First-principles data

Task: estimate the r2SCAN+rVV10 result for the neutral $\mathrm{V_{Sb}}$ defect in ordered InSb$_{0.5}$As$_{0.5}$ [I$\bar{4}$2d, No. 122] (Sb-rich).
Answer: formation energy E$_{f}$ 2.59 eV

Task: estimate the r²SCAN result for the neutral $\mathrm{V_{Ti}}$ defect in Ti$_{5}$Si$_{4}$ [Pnma, No. 62] (site 8d at 0.16 0.63 0.83, Ti-rich).
Answer: formation energy E$_{f}$ 2.94 eV

Task: estimate the r²SCAN result for the neutral $\mathrm{V_{F}}$ defect in Rb$_{2}$KHoF$_{6}$ [P2$_{1}$/c, No. 14] (site 4e at 0.27 0.74 0.45, F-rich).
Answer: formation energy E$_{f}$ 6.73 eV

Q: What does r²SCAN give for the neutral $\mathrm{V_{N}}$ defect in HfZr$_{4}$N$_{4}$ [I4/m, No. 87] (N-rich)?
A: The formation energy E$_{f}$ is 3.83 eV.

Task: estimate the r²SCAN result for the neutral $\mathrm{V_{Bi}}$ defect in Bi$_{6}$TeO$_{12}$ [R$\bar{3}$, No. 148] (Bi-rich).
Answer: formation energy E$_{f}$ 5.51 eV

Q: What does r²SCAN give for the neutral $\mathrm{V_{S}}$ defect in CoGa$_{2}$S$_{4}$ [I$\bar{4}$, No. 82] (S-rich)?
A: The formation energy E$_{f}$ is 3.12 eV.

Q: What does r²SCAN give for the neutral $\mathrm{V_{O}}$ defect in spinel ZnGa$_{2}$O$_{4}$ [Fd$\bar{3}$m, No. 227] (O-rich)?
A: The formation energy E$_{f}$ is 5.36 eV.

Q: What does r²SCAN give for the neutral $\mathrm{V_{Sr}}$ defect in SrCaGe [Pnma, No. 62] (Sr-rich)?
A: The formation energy E$_{f}$ is 2.73 eV.

Task: estimate the r²SCAN result for the neutral $\mathrm{V_{Pd}}$ defect in Y$_{5}$PdAl$_{4}$ [P4/mmm, No. 123] (Pd-rich).
Answer: formation energy E$_{f}$ 2.20 eV

Task: estimate the r2SCAN+rVV10 result for the neutral $\mathrm{V_{S}}$ defect in Ag$_{2}$HgSnS$_{4}$ [I$\bar{4}$2m, No. 121] (S-rich).
Answer: formation energy E$_{f}$ 1.31 eV

Q: What does r²SCAN give for the neutral $\mathrm{V_{Bi}}$ defect in La$_{3}$BiO$_{3}$ [C2/m, No. 12] (Bi-rich)?
A: The formation energy E$_{f}$ is 3.02 eV.

Q: What does r²SCAN give for the neutral $\mathrm{V_{Mg}}$ defect in ilmenite-type MgGeO$_{3}$ [R$\bar{3}$, No. 148] (Mg-rich)?
A: The formation energy E$_{f}$ is 9.73 eV.

Q: What does r²SCAN give for the neutral $\mathrm{V_{Sc}}$ defect in rocksalt ScSe [Fm$\bar{3}$m, No. 225] (Sc-rich)?
A: The formation energy E$_{f}$ is 0.21 eV.

Q: What does r²SCAN give for a neutral Mo vacancy in SnMoO4 [I41md] (Mo-rich)?
A: The formation energy E$_{f}$ is 4.31 eV.

Q: What does r²SCAN give for a neutral Sb vacancy in SrRu4Sb12 [Im-3] (Sb-rich)?
A: The formation energy E$_{f}$ is 2.39 eV.

Q: What does r²SCAN give for the neutral $\mathrm{V_{O}}$ defect in Ba$_{2}$GaTaO$_{6}$ [Fm$\bar{3}$m, No. 225] (O-rich)?
A: The formation energy E$_{f}$ is 5.90 eV.